Simulation summary

1. Pnma InSbS3(001) on P-4m2 InGaSb2(100) [zincblende (110)]: r2SCAN+rVV10 ideal work of separation (W_sep) 0.213 J/m2, shortest interatomic distance across the interface 2.94 Å, interface dipole Δ 0.278 eV
2. SnSe2(0001) (P-3m1) on a Mg4Nb2O9(0001) (P-3c1) substrate: r2SCAN+rVV10 ideal work of separation (W_sep) 0.362 J/m2, shortest interatomic distance across the interface 2.87 Å, interface dipole Δ -0.0223 eV
3. Cu(111)/baddeleyite-type HfO2(111): r2SCAN+rVV10 with HSE06 band edges ΦBn 1.81 eV
4. Fm-3m Al(100) on P63/mmc SrCuAs(10-10): r2SCAN+rVV10 shortest interatomic distance across the interface 2.34 Å, interface dipole Δ 0.761 eV
5. CdIn2GeN4 in #121: r2SCAN bulk modulus K 150 GPa
6. TiC(100) (Fm-3m) on a Pt(100) (Fm-3m) substrate, lattice match 3: r2SCAN+rVV10 ideal work of separation (W_sep) 3.15 J/m2, shortest interatomic distance across the interface 2.09 Å, CPD -1.24 eV
7. Pt(100) (Fm-3m) on a CaSc2O4(100) (Pnma) substrate: r2SCAN+rVV10 (remark: this method failed a lab check: work of separation) ideal work of separation (W_sep) 1.40 J/m2
8. Cs2PbCl6(111) (Fm-3m)/Si(111) (Fd-3m) junction: r2SCAN+rVV10 with HSE06 band edges barrier height for holes going from Cs2PbCl6 to Si -2.31 eV, barrier height for electrons going from Si to Cs2PbCl6 -1.00 eV
9. Ge(111) (Fd-3m)/BN(0001) (P6_3/mmc) junction: r2SCAN+rVV10 with HSE06 band edges barrier height for holes going from Ge to BN 1.89 eV, barrier height for electrons going from BN to Ge -2.96 eV
10. Ag2SO4(011) (Fddd) on a ZnGa2O4(110) (Fd-3m) substrate: r2SCAN+rVV10 ideal work of separation (W_sep) 1.11 J/m2, shortest interatomic distance across the interface 2.08 Å, interface dipole Δ -0.312 eV
11. Ge(111) contacted by Gd3Si5: r2SCAN with HSE06 band edges (remark: 4f levels left out) ΦBn 0.117 eV, ΦBp 0.535 eV
12. TmAu(110) (Pm-3m) on an As2Se3(010) (P2_1/c) substrate, lattice match 2: r2SCAN+rVV10 (remark: this method failed a lab check: work of separation) ideal work of separation (W_sep) 1.75 J/m2
13. PdCu3(110) (Pm-3m) on a Na2S5(011) (Pnma) substrate: r2SCAN+rVV10 shortest interatomic distance across the interface 2.21 Å, interface dipole Δ 0.182 eV
14. PbO(100) (Pbcm) on a Si2N2O(100) (Cmc2_1) substrate: r2SCAN+rVV10 shortest interatomic distance across the interface 2.41 Å
15. Mg2Sn(110) (Fm-3m)/LaScO3(001) (Pnma) junction: r2SCAN+rVV10 with HSE06 band edges barrier height for holes going from Mg2Sn to LaScO3 4.65 eV, barrier height for electrons going from LaScO3 to Mg2Sn -1.14 eV
16. Al(100) (Fm-3m) on a LaYO3(100) (Pnma) substrate: r2SCAN+rVV10 (remark: this method failed a lab check: work of separation) ideal work of separation (W_sep) 1.37 J/m2